DFT results

When FeIr6Cu in P4/mmm (-3.6% uniaxial strain along [110]) is calculated with LAK, the net spin moment is 0.72 Bohr magnetons per atom.

We ran HISS on Sc3Ag3VTe8 in #166 and found that its net spin moment is 0.18 Bohr magnetons per atom.

We ran DFT (r2SCAN) on MnFe6Pd in #25 and found that its net spin moment is 2.57 Bohr magnetons per atom.

When Ruddlesden–Popper Sr3V2O7 in #139 is calculated with DFT (r2SCAN), the net spin moment is 0.17 Bohr magnetons per atom.

When Mn3CoPtNi in #99 is calculated with AM05, the net spin moment is 2.22 Bohr magnetons per atom.

When Na2MnTeO6 in #146 (antiferromagnetic order between adjacent (10-11) planes) is calculated with TM, the net spin moment is 0.00 Bohr magnetons per atom.

We ran hybrid DFT (HSE06) on MnRuBr6 in #12 ((010) in-plane biaxial strain of -2.4%, no out-of-plane cell relaxation) and found that its net spin moment is 0.87 Bohr magnetons per atom.

When Mn3Co4Pt in #115 is calculated with MVS, the net spin moment is 0.38 Bohr magnetons per atom.

We ran WC on NaUO3 in #221 and found that its net spin moment is 0.20 Bohr magnetons per atom.

When Fe7Cr6 in R-3m (on the lattice of Fe7Mo6) is calculated with DFT (r2SCAN) (remark: doubtful), the net spin moment is 0.76 Bohr magnetons per atom.

We ran DFT (PBEsol) on NiRh3Co4 in #99 and found that its net spin moment is 0.92 Bohr magnetons per atom.

We ran DFT (r2SCAN) on RuCo2NiAl4 in #123 (biaxial ε∥ = +1.2%, (100) plane) and found that its net spin moment is 0.11 Bohr magnetons per atom.